DFT results

Pb2ZnS2Te [I4mm], at 6 GPa by PBE -> relative change in volume ΔV/V_0 -11.52 %